Simulation summary

According to r²SCAN+D3(BJ)-ATM, minrecordite (CaZnC$_{2}$O$_{6}$) (remark: without LO-TO splitting) has a maximum zone-center phonon frequency (no LO-TO splitting) of 1430 cm⁻¹.